{"compound": "Y2AlN3", "space_group": "P-3m1", "system": "at 10 GPa", "method": "GGA-PBEsol", "volume [Å³ per atom]": 12}
{"compound": "tetragonal HfNb4N5", "space_group": "I4/m", "method": "PET-OMAD-S (machine-learned potential)", "remark": "without LO-TO splitting", "highest-frequency Γ mode without LO–TO splitting [cm-1]": 626}